We ran r²SCAN on Fe5Pd (space group P-3m1, trigonal) and found that its net moment is 2.40 μB per atom.

When α-O (space group C2/m) (+2% uniaxial strain along [010], other dimensions held) is calculated with HSE06+D3 (remark: doubtful: a reported test of magnetic order or of stability may not show what is said of it), the net moment is 1.00 μB per atom.

When MnSnS4 (space group P2/m) (spins alternating (010) planes) is calculated with r²SCAN+rVV10, the net moment is 0.00 μB per atom.

We ran TASK on CoNi4Au3 (space group Cmmm, orthorhombic) and found that its net moment is 0.58 μB per atom.

We ran LDA on VCo4Al3 (space group P4/mmm) and found that its net moment is 0.00 μB per atom.

When Hf2Ir2Co2InZn (space group P-4m2, tetragonal) is calculated with PBEsol, the net moment is 0.14 μB per atom.

We ran HSE06 on BaMnOsO6 (space group P312, trigonal) (FM configuration) and found that its net moment is 0.11 μB per atom.

When TaMnIrNi (space group Pmmm, orthorhombic) is calculated with PBEsol+SOC, the net moment is 0.44 μB per atom.

We ran N12 on Fe4Ga (space group I4/m, tetragonal) and found that its net moment is 1.70 μB per atom.

We ran HSE06 on AlB2-type CrB2 (space group P6/mmm) (+1% biaxial strain in the (0001) plane) and found that its net moment is 0.78 μB per atom.

When NaUF6 (space group R-3, rhombohedral) is calculated with PBEsol+SOC, the net moment is 0.10 μB per atom.

We ran PBEsol on Cr2TiW2N5 (space group P3m1, trigonal) and found that its net moment is 0.06 μB per atom.